r2SCAN meta-GGA run on GaNbAu₂ in P4/mmm finished: reflectance (450 nm) = 58 %, reflectance (550 nm) = 59 %, reflectance (633 nm) = 59 %, reflectance (650 nm) = 59 %
r2SCAN+rVV10 run on Hg₄TeSeS₂ in I4̄2m finished: reflectance (450 nm) = 30 %, reflectance (550 nm) = 32 %, reflectance (633 nm) = 32 %, reflectance (650 nm) = 31 %
r2SCAN meta-GGA run on AgZn3 in Pmmn finished: reflectance (450 nm) = 72 %, reflectance (550 nm) = 65 %, reflectance (633 nm) = 60 %, reflectance (650 nm) = 59 %
r2SCAN meta-GGA run on Ca2MgIr2 in Immm finished: reflectance (450 nm) = 43 %, reflectance (550 nm) = 48 %, reflectance (633 nm) = 50 %, reflectance (650 nm) = 51 %
r2SCAN meta-GGA run on PtRhRuNb in Pmmm finished: reflectance (450 nm) = 65 %, reflectance (550 nm) = 66 %, reflectance (633 nm) = 66 %, reflectance (650 nm) = 66 %
r2SCAN+rVV10 run on Bi₅Pt₂Sr₄ in P2/m finished: reflectance (450 nm) = 48 %, reflectance (550 nm) = 46 %, reflectance (633 nm) = 47 %, reflectance (650 nm) = 47 %
r2SCAN meta-GGA run on Hf2Mn3Al in P63/mmc finished: reflectance (450 nm) = 54 %, reflectance (550 nm) = 54 %, reflectance (633 nm) = 56 %, reflectance (650 nm) = 56 %
r2SCAN meta-GGA run on MnSc₆P₂ in P6̄2m finished: reflectance (450 nm) = 33 %, reflectance (550 nm) = 41 %, reflectance (633 nm) = 48 %, reflectance (650 nm) = 48 %
r2SCAN meta-GGA run on Ta₄N₅ in I4/m finished: reflectance (450 nm) = 57 %, reflectance (550 nm) = 66 %, reflectance (633 nm) = 68 %, reflectance (650 nm) = 68 %
r2SCAN+rVV10 run on Ni₂Te in P3̄m1 finished: reflectance (450 nm) = 50 %, reflectance (550 nm) = 52 %, reflectance (633 nm) = 53 %, reflectance (650 nm) = 53 %
r2SCAN meta-GGA run on LaMgNi4 in F-43m finished: reflectance (450 nm) = 47 %, reflectance (550 nm) = 54 %, reflectance (633 nm) = 64 %, reflectance (650 nm) = 64 %
r2SCAN+rVV10 run on Sn₂MgSb₂ in Cmc2₁ finished: reflectance (450 nm) = 68 %, reflectance (550 nm) = 66 %, reflectance (633 nm) = 65 %, reflectance (650 nm) = 65 %
r2SCAN meta-GGA run on Al₃ZnPt₄ in I4/mmm finished: reflectance (450 nm) = 45 %, reflectance (550 nm) = 44 %, reflectance (633 nm) = 49 %, reflectance (650 nm) = 51 %
r2SCAN+rVV10 run on antiperovskite SnSr₃O finished: reflectance (450 nm) = 37 %, reflectance (550 nm) = 34 %, reflectance (633 nm) = 33 %, reflectance (650 nm) = 33 %
r2SCAN meta-GGA run on Al₄Cu₈La in I4/mmm finished: reflectance (450 nm) = 57 %, reflectance (550 nm) = 56 %, reflectance (633 nm) = 62 %, reflectance (650 nm) = 64 %
r2SCAN meta-GGA run on Co₂MnV in P4/mmm finished: reflectance (450 nm) = 61 %, reflectance (550 nm) = 61 %, reflectance (633 nm) = 61 %, reflectance (650 nm) = 61 %
r2SCAN meta-GGA run on Cu₃PtY₂Ge₄ in P4̄m2 finished: reflectance (450 nm) = 53 %, reflectance (550 nm) = 51 %, reflectance (633 nm) = 55 %, reflectance (650 nm) = 56 %
r2SCAN meta-GGA run on Al₁₆Co₃Sc₄ in P4/mmm finished: reflectance (450 nm) = 52 %, reflectance (550 nm) = 55 %, reflectance (633 nm) = 54 %, reflectance (650 nm) = 54 %
r2SCAN meta-GGA run on Rh₅MnS in P4/mmm finished: reflectance (450 nm) = 60 %, reflectance (550 nm) = 58 %, reflectance (633 nm) = 59 %, reflectance (650 nm) = 61 %
r2SCAN meta-GGA run on PtAg6Au in P4/mmm finished: reflectance (450 nm) = 55 %, reflectance (550 nm) = 66 %, reflectance (633 nm) = 75 %, reflectance (650 nm) = 77 %
r2SCAN meta-GGA run on Zn₂PdLa₈ in C2/m finished: reflectance (450 nm) = 63 %, reflectance (550 nm) = 68 %, reflectance (633 nm) = 68 %, reflectance (650 nm) = 68 %
r2SCAN meta-GGA run on MgCa₂Si₂ in C2/m finished: reflectance (450 nm) = 49 %, reflectance (550 nm) = 45 %, reflectance (633 nm) = 46 %, reflectance (650 nm) = 45 %
r2SCAN meta-GGA run on MgTi2Ir2 in P4/mbm finished: reflectance (450 nm) = 48 %, reflectance (550 nm) = 52 %, reflectance (633 nm) = 51 %, reflectance (650 nm) = 51 %
r2SCAN meta-GGA run on Pt₂RuHf in P4/mmm finished: reflectance (450 nm) = 55 %, reflectance (550 nm) = 48 %, reflectance (633 nm) = 48 %, reflectance (650 nm) = 48 %